Computed values

[DFT-PBEsol] BeNaP [P-6m2, no. 187]: volume = 17 Å³/atom